DFT results

A 2D sheet of BrFeNiP (uniaxial strain of -1.6% in the sheet plane, transverse to the shortest primitive vector) was studied in PBEsol, where its density of states within about 0.2 eV of the Fermi level equals 0.621 states/eV per atom, its energy relative to the unstrained cell equals 1.558 meV/atom and its uniaxial stress, positive in tension equals -1.038 N/m.
HfSe4Ta (P2/m) was studied in PBE+D3(BJ), where its density of states within about 0.2 eV of the Fermi level equals 0.352 states/eV per atom.
TiReTe4 (P-6m2) (at 1.5 GPa) was studied in vdW-DF-cx, where its density of states within about 0.2 eV of the Fermi level equals 0.733 states/eV per atom.
CLi6S (P-6m2) ((0001) biaxial strain, ε = +1.5%) was studied in AM05, where its density of states within about 0.2 eV of the Fermi level equals 0.106 states/eV per atom, its energy relative to the unstrained cell equals 1.867 meV/atom and its mean in-plane stress, positive in tension equals 1.622 GPa.
Within LDA, TaWC2 (R-3m) (+3.6% uniaxial strain along [0001]) is found to have a density of states within about 0.2 eV of the Fermi level of 0.392 states/eV per atom and a mean Fermi velocity of 7.432 10⁵ m/s.
Within BLYP, HfSi4W3 (Pmm2) is found to have a density of states within about 0.2 eV of the Fermi level of 0.406 states/eV per atom.
Within r2SCAN+D3(BJ), selenium (Pm-3m) is found to have a density of states within about 0.2 eV of the Fermi level of 0.466 states/eV per atom, a mean Fermi velocity of 16.56 10⁵ m/s and an energy relative to the P3221 structure of 218.6 meV/atom.
copper (Fm-3m) was studied in optB88-vdW, where its density of states within about 0.2 eV of the Fermi level equals 0.288 states/eV per atom and its mean Fermi velocity equals 11.42 10⁵ m/s.
Within r²SCAN, HfMoN2 (P-3m1) (remark: doubtful) is found to have a density of states within about 0.2 eV of the Fermi level of 0.276 states/eV per atom.
Within PBEsol, Al3Ru2W3 (Pmm2) is found to have a density of states within about 0.2 eV of the Fermi level of 0.466 states/eV per atom.
Ga4NSb3 (Amm2) (using the In4NSb3 cell parameters) was studied in LDA, where its density of states within about 0.2 eV of the Fermi level equals 0.404 states/eV per atom.
Within PBE, Ni5Zr (F-43m) is found to have a density of states within about 0.2 eV of the Fermi level of 1.102 states/eV per atom.
Within PBEsol, a 2D sheet of NbTe4W is found to have a density of states within about 0.2 eV of the Fermi level of 0.672 states/eV per atom and a mean in-plane Young's modulus of the sheet of 58.85 N/m.
Ba2TaIrO6 (P4/mmm) (+4.5% biaxial strain in the (001) plane) was studied in LDA, where its density of states within about 0.2 eV of the Fermi level equals 0.437 states/eV per atom, its energy relative to the unstrained cell equals 65.41 meV/atom and its mean in-plane stress, positive in tension equals 15.61 GPa.
Within r²SCAN, cubic perovskite CaO3V (3 GPa) is found to have a density of states within about 0.2 eV of the Fermi level of 0.295 states/eV per atom and a spin polarisation near the Fermi level of 65.27 %.
Within PBEsol, CaO6Ru2Sr (P4/mmm) (remark: doubtful) is found to have a density of states within about 0.2 eV of the Fermi level of 0.507 states/eV per atom and a largest spin moment on one atom of 0.874 μB.
vacancy-ordered double perovskite Cl6Rb2W (Fm-3m) ((111) biaxial strain, ε = -3%) was studied in optB86b-vdW, where its density of states within about 0.2 eV of the Fermi level equals 1.091 states/eV per atom.
Co3In2Pd3Sn2 (Pmm2) (using the Co3Pd3In2Bi2 cell parameters) was studied in revPBE, where its density of states within about 0.2 eV of the Fermi level equals 0.915 states/eV per atom, its spin polarisation near the Fermi level equals -42.72 % and its largest spin moment on one atom equals 1.418 μB.
Within PBEsol, dicobalt silicide (P6_3/mmc) (16 GPa) is found to have a density of states within about 0.2 eV of the Fermi level of 0.765 states/eV per atom.
Within LDA, Cu2MnSiTe4 (I-42m) (at 4 GPa) is found to have a density of states within about 0.2 eV of the Fermi level of 0.235 states/eV per atom, a spin polarisation near the Fermi level of 1.73 % and a largest spin moment on one atom of 3.693 μB.
C5Si3W2 (P3m1) was studied in PBEsol, where its density of states within about 0.2 eV of the Fermi level equals 0.352 states/eV per atom.
Within PBE, Co5FeMnPt (Pmmm) (+2% [010] uniaxial strain) is found to have a density of states within about 0.2 eV of the Fermi level of 1.202 states/eV per atom, a spin polarisation near the Fermi level of -42.47 %, a largest spin moment on one atom of 3.077 μB, an energy relative to the unstrained cell of 2.938 meV/atom and a uniaxial stress, positive in tension of 3.900 GPa.
Within PBE, BaFe2LaO6 (R32) is found to have a density of states within about 0.2 eV of the Fermi level of 0.324 states/eV per atom, a spin polarisation near the Fermi level of -39.91 % and a largest spin moment on one atom of 2.869 μB.
Ta5W3 (P2/m) was studied in PW91, where its density of states within about 0.2 eV of the Fermi level equals 0.788 states/eV per atom.
Within PBEsol, MoN5W4 (P-6m2) (-0.5% [0001] uniaxial strain) is found to have a density of states within about 0.2 eV of the Fermi level of 0.521 states/eV per atom, an energy relative to the unstrained cell of 0.426 meV/atom and a uniaxial stress, positive in tension of -2.468 GPa.
Within vdW-DF-C09, HfMoS4 (P-6m2) (biaxially strained by -1.5% in the (0001) plane, cell otherwise fixed) (remark: doubtful) is found to have a density of states within about 0.2 eV of the Fermi level of 0.129 states/eV per atom.
CoPd2PtSi4 (Pm) was studied in PBEsol, where its density of states within about 0.2 eV of the Fermi level equals 0.244 states/eV per atom.
Within WC, silver (Im-3m) is found to have a density of states within about 0.2 eV of the Fermi level of 0.271 states/eV per atom and a mean Fermi velocity of 13.94 10⁵ m/s.
Within PBEsol, Mo3N4W (P2/m) (+1% [010] uniaxial strain) is found to have a density of states within about 0.2 eV of the Fermi level of 0.433 states/eV per atom, an energy relative to the unstrained cell of 1.387 meV/atom and a uniaxial stress, positive in tension of 4.948 GPa.
GeHfO6V (P3m1) (10 GPa) was studied in LDA, where its density of states within about 0.2 eV of the Fermi level equals 0.497 states/eV per atom, its spin polarisation near the Fermi level equals 100 % and its largest spin moment on one atom equals 0.929 μB.
Within PBE, SrNb3S6 (R3m) is found to have a density of states within about 0.2 eV of the Fermi level of 0.754 states/eV per atom.
AsGeMgP (R3m) was studied in PW91, where its density of states within about 0.2 eV of the Fermi level equals 0.347 states/eV per atom and its mean Fermi velocity equals 3.230 10⁵ m/s.